First-principles data

| Compound | Symmetry | Case | Theory | Result |
|---|---|---|---|---|
| beta′-NbRu | - | (001) facet, top layer half a plane of Ru, then Nb | DFT (r2SCAN) | mean in-plane tensile surface stress 4.1 N/m |
| MnW2Se2S4 | Pc | (100) surface, ending in S over W, S and Se, from the bulk band edges | hybrid DFT (HSE06) | electron affinity χ 4.5 eV |
| LuCo3B2 | P6/mmm | (0001) surface, ending in LuB2 over 3 Co | DFT (r2SCAN) | vacuum work function 3.4 eV |
| α-gallium(III) nitride | - | Er_Ga, in the growth limit that most favours this defect | r2SCAN with HSE06 band edges | defect formation energy ΔHD,q (q = 0, EF = EV) 1.56 eV |